## amorphous oxide with a metal composition of In:Ga:Zn = 3:1:1, O atom (bonded to 3 In and 1 Ga; to 3 In without the defect; 2.66 Å from the defect) at an O vacancy holding two H (charge +2; as one H on metal and a hydroxyl; the missing O was bonded to 2 In and 1 Ga; nearest metals Ga at 1.7 Å, In at 2.3 Å, In at 2.9 Å, In at 3.3 Å and Zn at 3.4 Å)
r²SCAN results
remark: such values missed their lab check; a learned potential made the glass; includes a lasting rearrangement of the glass
quadrupole coupling C_Q of ¹⁷O: 1.92 MHz
field-gradient asymmetry η: 0.58

## amorphous oxide with a metal composition of In:Ga:Zn = 1:4:1, O atom (bonded to 3 Ga and 1 Zn; 3.03 Å from the defect) at interstitial H (charge -1; as H on metal; nearest metals In at 1.8 Å, In at 3.0 Å, Ga at 3.1 Å, Ga at 3.2 Å and Ga at 3.2 Å)
r²SCAN results
remark: such values missed their lab check; a learned potential made the glass; usually not the lowest form at this charge; includes a lasting rearrangement of the glass
quadrupole coupling C_Q of ¹⁷O: -1.95 MHz
field-gradient asymmetry η: 0.80

## Ga-Zn-O in the amorphous phase (Ga:Zn at. ratio 1:1), O atom (bonded to 3 Ga; 2.68 Å from the defect) at an O vacancy holding two H (charge 0; as two H on metals; the missing O was bonded to 2 Ga and 1 Zn; nearest metals Ga at 1.7 Å, Ga at 2.9 Å, Ga at 3.1 Å, Zn at 3.6 Å and Ga at 3.7 Å)
HSE06 on r2SCAN geometries results
remark: such values missed their lab check; a learned potential made the glass; includes a lasting rearrangement of the glass
quadrupole coupling C_Q of ¹⁷O: 4.73 MHz

## amorphous oxide with a metal composition of In:Ga:Zn = 4:1:1, O atom (bonded to 4 In; 3.70 Å from the defect) at interstitial H (charge -1; as a hydroxyl; nearest metals In at 2.5 Å, In at 2.7 Å, In at 2.8 Å, In at 3.2 Å and In at 3.3 Å)
LAK on r2SCAN geometries results
remark: such values missed their lab check; a learned potential made the glass; metals trap two of the electrons, and in HSE06 such forms are almost never as stable as charge +1; includes a lasting rearrangement of the glass
quadrupole coupling C_Q of ¹⁷O: 1.51 MHz

## amorphous In-Ga oxide (In:Ga = 2:1), O atom (bonded to 2 In and 1 Ga; 2.75 Å from the defect) at interstitial H (charge -1; as a hydroxyl; nearest metals In at 2.6 Å, In at 2.6 Å, Ga at 2.8 Å, Ga at 2.9 Å and In at 2.9 Å)
r²SCAN results
remark: such values missed their lab check; a learned potential made the glass; it may ionize in a larger cell; metals trap two of the electrons, and in HSE06 such forms are almost never as stable as charge +1; includes a lasting rearrangement of the glass
quadrupole coupling C_Q of ¹⁷O: 4.96 MHz
field-gradient asymmetry η: 0.87

## amorphous In-Zn oxide (In:Zn = 1:2), O atom (bonded to 2 In and 2 Zn at 1.98 to 2.24 Å), defect-free, quenched sample 7
LAK on r2SCAN geometries results
remark: such values missed their lab check; a learned potential made the glass
quadrupole coupling C_Q of ¹⁷O: -2.95 MHz

## amorphous In-Ga oxide (In:Ga = 1:1), O atom (bonded to 1 In and 2 Ga at 1.86 to 2.11 Å), defect-free, quenched sample 6
r2SCAN with semicore states results
remark: such values missed their lab check; a learned potential made the glass
quadrupole coupling C_Q of ¹⁷O: 2.61 MHz

## Ga-Zn-O in the amorphous phase (Ga:Zn at. ratio 2:1), O atom (bonded to 2 Ga and 1 Zn; 3.56 Å from the defect) at interstitial H (charge -1; as a hydroxyl; nearest metals Ga at 2.4 Å, Zn at 2.4 Å, Zn at 2.5 Å, Ga at 3.0 Å and Ga at 3.4 Å)
r²SCAN results
remark: such values missed their lab check; a learned potential made the glass; metals trap two of the electrons; includes a lasting rearrangement of the glass
quadrupole coupling C_Q of ¹⁷O: 3.76 MHz
field-gradient asymmetry η: 0.14

## amorphous Ga-Zn oxide (Ga:Zn = 1:5), O atom (bonded to 1 Ga and 3 Zn at 1.89 to 2.06 Å), defect-free, quenched sample 7
LAK on r2SCAN geometries results
remark: such values missed their lab check; a learned potential made the glass; the sign means little, as η is near 1
quadrupole coupling C_Q of ¹⁷O: 2.34 MHz

## amorphous In-Zn oxide (In:Zn = 1:1), O atom (bonded to 4 In; 3.09 Å from the defect) at interstitial H (charge -1; as a hydroxyl; nearest metals In at 2.6 Å, In at 2.7 Å, In at 3.2 Å, In at 3.2 Å and In at 3.4 Å)
LAK on r2SCAN geometries results
remark: such values missed their lab check; a learned potential made the glass; it may ionize in a larger cell; metals trap two of the electrons, and in HSE06 such forms are almost never as stable as charge +1
quadrupole coupling C_Q of ¹⁷O: 2.31 MHz

## amorphous oxide with a metal composition of In:Ga:Zn = 1:3:6, O atom (of a hydroxyl; neighbours Zn at 2.03 Å (which has 5 O), Zn at 2.19 Å (4 O), In at 2.28 Å (6 O); H at 0.982 Å; 0.98 Å from the defect) at an O vacancy holding two H (charge +2; as one H on metal and a hydroxyl; the missing O was bonded to 2 Ga and 1 Zn; nearest metals Ga at 1.8 Å, Ga at 1.9 Å, Zn at 2.6 Å, Zn at 3.2 Å and Ga at 3.4 Å)
HSE06 on r2SCAN geometries results
remark: such values missed their lab check; a learned potential made the glass
quadrupole coupling C_Q of ¹⁷O: -5.08 MHz
field-gradient asymmetry η: 0.60

## amorphous oxide with a metal composition of In:Ga:Zn = 2:1:3, O atom (bonded to 2 In and 1 Ga at 1.89 to 2.30 Å), non-defective cell, melt-quench realization 3
r2SCAN with semicore states results
remark: such values missed their lab check; a learned potential made the glass
quadrupole coupling C_Q of ¹⁷O: 4.99 MHz

## In-Zn-O in the amorphous phase (In:Zn at. ratio 1:3), O atom (bonded to 4 Zn at 1.90 to 2.05 Å), non-defective cell, melt-quench realization 5
LAK on r2SCAN geometries results
remark: such values missed their lab check; a learned potential made the glass
quadrupole coupling C_Q of ¹⁷O: -1.36 MHz

## In-Ga-O in the amorphous phase (In:Ga at. ratio 1:5), O atom (bonded to 1 In and 3 Ga; to 1 In and 2 Ga without the defect; 3.80 Å from the defect) at an O vacancy (charge 0; the missing O was bonded to 4 Ga; nearest metals Ga at 1.5 Å, Ga at 2.0 Å, Ga at 2.3 Å, Ga at 2.4 Å and Ga at 3.3 Å)
r²SCAN results
remark: such values missed their lab check; a learned potential made the glass
quadrupole coupling C_Q of ¹⁷O: 1.83 MHz
field-gradient asymmetry η: 0.70

## amorphous oxide with a metal composition of In:Ga:Zn = 2:1:1, O atom (bonded to 1 In, 1 Ga and 1 Zn; to 1 In, 1 Ga and 2 Zn without the defect; 2.72 Å from the defect) at interstitial H (charge +1; as a hydroxyl; nearest metals Zn at 2.5 Å, In at 2.5 Å, Ga at 2.7 Å, In at 2.7 Å and In at 2.9 Å)
HSE06 on r2SCAN geometries results
remark: such values missed their lab check; a learned potential made the glass; includes a lasting rearrangement of the glass
quadrupole coupling C_Q of ¹⁷O: 5.98 MHz

## amorphous oxide with a metal composition of In:Ga:Zn = 1:2:1, O atom (bonded to 2 In, 1 Ga and 1 Zn; 2.89 Å from the defect) at an O vacancy (charge +2; the missing O was bonded to 1 In, 2 Ga and 1 Zn; nearest metals In at 2.2 Å, Ga at 2.3 Å, Ga at 2.3 Å, Zn at 2.4 Å and Ga at 3.2 Å)
LAK on r2SCAN geometries results
remark: such values missed their lab check; a learned potential made the glass; includes a lasting rearrangement of the glass
quadrupole coupling C_Q of ¹⁷O: 3.16 MHz

## In-Zn-O in the amorphous phase (In:Zn at. ratio 1:5), O atom (bonded to 4 Zn; 1.80 Å from the defect) at interstitial H (charge -1; as a hydroxyl; nearest metals Zn at 2.5 Å, Zn at 2.5 Å, Zn at 2.6 Å, Zn at 2.7 Å and In at 2.9 Å)
LAK on r2SCAN geometries results
remark: such values missed their lab check; a learned potential made the glass; it may ionize in a larger cell; metals trap two of the electrons, and in HSE06 such forms are almost never as stable as charge +1; includes a lasting rearrangement of the glass
quadrupole coupling C_Q of ¹⁷O: -2.16 MHz

## In-Ga-O in the amorphous phase (In:Ga at. ratio 1:2), O atom (neighbours Ga at 1.89 Å (which has 4 O), Ga at 1.91 Å (4 O), Ga at 1.92 Å (4 O); 1.83 Å from the defect) at an O vacancy holding one H (charge +1; as H on metal; the missing O was bonded to 1 In and 3 Ga; nearest metals Ga at 1.9 Å, Ga at 1.9 Å, Ga at 2.2 Å, In at 2.3 Å and Ga at 3.4 Å)
HSE06 on r2SCAN geometries results
remark: such values missed their lab check; a learned potential made the glass
quadrupole coupling C_Q of ¹⁷O: 5.35 MHz
field-gradient asymmetry η: 0.44

## amorphous oxide with a metal composition of In:Ga:Zn = 2:1:2, O atom (bonded to 2 In and 1 Ga; 3.34 Å from the defect) at an O vacancy holding two H (charge 0; as two H on metals; the missing O was bonded to 3 In and 1 Zn; nearest metals In at 2.0 Å, Zn at 2.1 Å, In at 2.2 Å, In at 2.3 Å and Zn at 3.6 Å)
LAK on r2SCAN geometries results
remark: such values missed their lab check; a learned potential made the glass
quadrupole coupling C_Q of ¹⁷O: 4.88 MHz

## amorphous In2O3, O atom (bonded to 3 In; 3.67 Å from the defect) at an O vacancy with one H 2.5 Å away (charge -1; as H on metal; the missing O was bonded to 3 In; the metals nearest to the vacant site are In at 1.7 Å, In at 2.0 Å, In at 2.5 Å, In at 3.3 Å and In at 4.0 Å)
HSE06 on r2SCAN geometries results
remark: such values missed their lab check; a learned potential made the glass; it may ionize in a larger cell; metals trap two of the electrons, and in HSE06 such forms are almost never as stable as charge +1
quadrupole coupling C_Q of ¹⁷O: 3.91 MHz

## low-density amorphous structure of InGaZnO4 at 5.53 grams per cubic centimetre, O atom (bonded to 1 In and 3 Zn; 3.12 Å from the defect) at interstitial H (charge +1; as a hydroxyl; nearest metals Zn at 2.4 Å, Ga at 2.7 Å, Zn at 2.8 Å, Ga at 2.8 Å and Zn at 2.9 Å)
r²SCAN results
remark: such values missed their lab check; a learned potential made the glass
quadrupole coupling C_Q of ¹⁷O: 2.99 MHz
field-gradient asymmetry η: 0.43

## amorphous Ga-Zn oxide (Ga:Zn = 5:1), O atom (bonded to 3 Ga at 1.80 to 1.93 Å), defect-free, quenched sample 4
LAK on r2SCAN geometries results
remark: such values missed their lab check; a learned potential made the glass
quadrupole coupling C_Q of ¹⁷O: 5.63 MHz

## amorphous In-Ga-Zn oxide (In:Ga:Zn = 1:1:2), O atom (bonded to 1 Ga and 3 Zn; 3.02 Å from the defect) at an O vacancy (charge 0; the missing O was bonded to 2 Ga and 1 Zn; nearest metals Zn at 1.5 Å, Ga at 1.8 Å, Ga at 2.1 Å, Zn at 3.1 Å and Zn at 3.3 Å)
r²SCAN results
remark: such values missed their lab check; a learned potential made the glass; includes a lasting rearrangement of the glass
quadrupole coupling C_Q of ¹⁷O: 3.14 MHz
field-gradient asymmetry η: 0.34

## In-Zn-O in the amorphous phase (In:Zn at. ratio 5:1), O atom (bonded to 2 In and 2 Zn; 2.96 Å from the defect) at interstitial H (charge -1; as a hydroxyl; nearest metals Zn at 2.3 Å, Zn at 2.6 Å, In at 2.7 Å, In at 2.7 Å and In at 3.0 Å)
HSE06 on r2SCAN geometries results
remark: such values missed their lab check; a learned potential made the glass; it may ionize in a larger cell; metals trap two of the electrons, and in HSE06 such forms are almost never as stable as charge +1; includes a lasting rearrangement of the glass
quadrupole coupling C_Q of ¹⁷O: -1.69 MHz